At the r²SCAN level, Cu4SnGeS2Te4 (Pmn21) (2 + 2 superlattice) shows a mean Sn–neighbor distance (4 nearest neighbors) of 2.677 angstrom.